Calculated properties

When NiGe2 (Fm-3m) is calculated with HSE06, the maximum zone-centre vibrational frequency of the computational cell is 239.7 1/cm.
We ran HSE06 on BiMg2SrSb (Cmcm) and found that its maximum zone-centre vibrational frequency of the computational cell is 302.6 1/cm.
We ran HSE06 on ZnAgLiBr4 (I-4) and found that its maximum zone-centre vibrational frequency of the computational cell is 289.7 1/cm and its ΔH_mix relative to Ag2ZnBr4 (I-4) and Li2ZnBr4 (I-4) is 1.563 meV/atom.
When fluorite-type HgF2 is calculated with PBEsol, the maximum zone-centre vibrational frequency of the computational cell is 238.9 1/cm.